Computed values

formula & case & functional & remark & average magnitude of the ⁶⁷Zn quadrupole coupling constant C_Q over all Zn atoms [MHz] & site-averaged magnitude of the ⁶⁷Zn NMR quadrupolar coupling C_Q (17 sites with 4 O in the first coordination shell) [MHz] & site-averaged magnitude of the ⁶⁷Zn NMR quadrupolar coupling C_Q (7 sites with 5 O in the first coordination shell) [MHz] \\
\hline
low-density a-InGaZnO$_4$ (ρ = 5.24 g/cm³) & 24 Zn atoms, quenched structure 2, no defects & r²SCAN with semicore states & such values missed their lab check; a learned potential made the glass & 25.5 & 26.8 & 22.4 \\